{"formula": "SrPd5Pt3TlSi8", "sg": "P1", "xc": "r2SCAN", "density [g/cm³]": 8.42, "energy above competing phases [meV/atom]": 30, "cohesive energy [eV/atom]": 4.98, "states at Fermi level [per eV per atom]": 0.14}
{"formula": "AuCu4Ca5N5", "sg": "P4_2/m, #84", "xc": "r2SCAN", "shear modulus [GPa]": 51, "Young's modulus [GPa]": 132}